Within SCAN, La3CoSb [Pm-3m] is found to have a mean atomic volume of 28.9 Å^3/atom.
trigonal VNb2Ta2N5 [P3m1] was studied in DFT-LDA, where its average DOS within approximately ±0.2 eV of the Fermi level equals 0.117 states/eV per atom.
Within PBEsol on HSE06 bands + SOC, trigonal InYSe3 [P3m1] is found to have an electron mobility averaged over all directions at room temperature of 278.0 cm2/V·s, a μn (⊥ c, T = 300 K) of 285.1 cm2/V·s, a μn (∥ c, T = 300 K) of 264.0 cm2/V·s, a Tr(μh)/3 at room temperature of 26.36 cm2/V·s, a basal-plane hole mobility at room temperature of 35.17 cm2/V·s and a μh,c (300 K) of 8.719 cm2/V·s.
cubic SnNiLuLi [F-43m] was studied in SevenNet-l3i5 (machine-learned potential), where its mean atomic volume equals 16.8 Å^3/atom.
tetragonal AlMn3Cr2 [P4/mmm] was studied in revTPSS, where its average DOS within approximately ±0.2 eV of the Fermi level equals 0.616 states/eV per atom.
monoclinic ordered Sc0.5Ga0.25Al0.25N [P2/m] (ε_[100] = +1%, uniaxial) was studied in B3PW91, where its calculated minimum direct energy gap equals 2.651 eV.
Sr4TiSnO8 [C2/m] was studied in LDA+U, where its calculated VBM–CBM gap equals 3.63 eV.
Within HSE, Zn2Sn2Se3Te [Cm] (remark: doubtful: it relaxed to a cell whose proportions differ from the given one's by over 8%) is found to have an average electron effective mass of 0.35 m_0.
Within BEEF-vdW, ZrRhPdPt [Pmmm] is found to have a formation energy per atom of -0.85 eV/atom.
Within r²SCAN, Hg4SnS4Te [R3m] is found to have an average DOS within approximately ±0.2 eV of the Fermi level of 0.224 states/eV per atom.
10H-SiC [P3m1] (+0.5% (10-10) biaxial strain) was studied in r²SCAN, where its c lattice constant equals 25.31 Å, its density ρ equals 3.195 g/cm³, its mean nearest-neighbour (NN) spacing equals 1.886 Å, its shortest Si–neighbor distance in the first coordination shell equals 1.885 Å, its maximum first-shell Si–neighbour separation r_max equals 1.902 Å and its ε⊥ (normal to the (10-10) plane) equals -0.150 %. In the lab, unstrained SiC (10H, P3m1) shows a = 3.08, c = 25.18 Å. In the lab, unstrained SiC (4H, P63mc) shows a density of 3.21 g/cm³.
Within rVV10, 1T-VTe2 [P-3m1] (+6.75% [1-100]/[11-20] shear strain) is found to have a magnetic moment of 0.40 μB per atom.
trigonal SnZnSeO6 [P312] was studied in DFT-LDA, where its calculated minimum direct energy gap equals 1.196 eV.
tetragonal Al2CdTe4 [I422] was studied in rev-vdW-DF2, where its mean atomic volume equals 31.4 Å^3/atom.
monoclinic TlGaMgSe2Te2 [C2] (+4.5% [001]/[010] shear strain) was studied in PET-MAD-S 1.6 (machine-learned potential), where its total energy per atom referenced to zero strain equals 4.193 meV atom⁻¹ and its τ_shear equals 0.971 GPa.
Within rev-vdW-DF2, tetragonal VGeSi [I4mm] is found to have an average DOS within approximately ±0.2 eV of the Fermi level of 0.442 states/eV per atom and an average band velocity magnitude at EF of 4.726 10⁵ m/s.